Simulation summary

Task: estimate the r²SCAN result for Co$_3$RhSn$_3$Ge$_3$Te$_6$ (space group R$\bar{3}$) (temperature: 300, carriers: electrons, doping: 19).
Answer: electron mobility μ$_e$ at 300 K along the second-highest-mobility axis (AMSET) 40 cm2/V·s, Fröhlich scattering fraction for electrons in the impurity-free crystal at 300 K 88 %, polar optical phonon scattering rate of electrons in the pure crystal at 300 K 26.4 per ps, μ$_n$ from AMSET at 300 K and 10¹⁹ electrons/cm³ 31 cm2/V·s, electron conductivity σ$_n$ at 300 K (10¹⁹ electrons/cm³, AMSET) 50 S/cm and AMSET power factor at 300 K and optimal electron doping along the most favourable axis 46.5 μW/(cm K²)

Task: estimate the r²SCAN result for Hf$_3$Te$_2$Se$_4$ (space group P31m) (temperature: 300, carriers: electrons, doping: 19).
Answer: electron mobility μ$_e$ at 300 K along the second-highest-mobility axis (AMSET) 77 cm2/V·s, Fröhlich scattering fraction for electrons in the impurity-free crystal at 300 K 96 %, polar optical phonon scattering rate of electrons in the pure crystal at 300 K 60.0 per ps, μ$_n$ from AMSET at 300 K and 10¹⁹ electrons/cm³ 63 cm2/V·s, electron conductivity σ$_n$ at 300 K (10¹⁹ electrons/cm³, AMSET) 109 S/cm and AMSET power factor at 300 K and optimal electron doping along the most favourable axis 69.3 μW/(cm K²)

Task: estimate the r²SCAN result for TlGa$_3$O$_6$ (space group Cm) (temperature: 300, carriers: electrons, doping: 19).
Answer: electron mobility μ$_e$ at 300 K along the second-highest-mobility axis (AMSET) 169 cm2/V·s, Fröhlich scattering fraction for electrons in the impurity-free crystal at 300 K 86 %, polar optical phonon scattering rate of electrons in the pure crystal at 300 K 38.9 per ps, μ$_n$ from AMSET at 300 K and 10¹⁹ electrons/cm³ 175 cm2/V·s, electron conductivity σ$_n$ at 300 K (10¹⁹ electrons/cm³, AMSET) 281 S/cm and AMSET power factor at 300 K and optimal electron doping along the most favourable axis 3.5 μW/(cm K²)